DFT results

PBEsol predicts that PbCdS2O6 (Pm) (+1.5% biaxial strain in the (001) plane, other dimensions held) has a mean distance to the nearest neighbour of 1.729 Å, a shortest distance from O to its first shell of neighbours of 1.532 Å and a longest distance from O to its first shell of neighbours of 1.555 Å.